formula & symmetry & case & method & mean electron effective mass [electron masses] & lab value \\
\hline
SrIn$_{2}$SnO$_{6}$ & R$\bar{3}$ & (0001) in-plane biaxial strain of +1%, no out-of-plane cell relaxation & DFT-PBEsol & 0.32 & - \\
cinnabar (HgS) & P3221 & at 0.5 GPa & PBEsol+D3(BJ) & 0.74 & HgS (β, F-43m) at ambient pressure: electron mass = 0.028 m_e \\